DFT results

Within HISS, near-interfacial V_O defect with one N atom added, a-HfO<sub>2</sub> on a-InGa<sub>3</sub>Zn<sub>2</sub>O<sub>8</sub> (0.1 Å into the amorphous HfO2 from interface 2) (remark: one site in one model; the passivant doesn't stay bonded at the defect; the defect moves or rebonds away from this site; includes a wider rearrangement of the stack; its depth differs with its charge; the same calculation in HSE06 missed its lab check) is found to have a defect level (+5/+4) above E<sub>V</sub> of a-InGa<sub>3</sub>Zn<sub>2</sub>O<sub>8</sub> of 1.63 eV.

Cu_Ga defect near the interface between amorphous Al<sub>2</sub>O<sub>3</sub> and the amorphous InGa<sub>3</sub>Zn<sub>2</sub>O<sub>8</sub> beneath it (0.4 Å into the amorphous InGa3Zn2O8 from interface 1, at a site bonded to 4 O) was studied in HISS (remark: one site in one model; the glass itself may hold the carrier; not converged with the cell's size), where its defect level (-1/-2) above E<sub>V</sub> of a-InGa<sub>3</sub>Zn<sub>2</sub>O<sub>8</sub> equals 3.22 eV.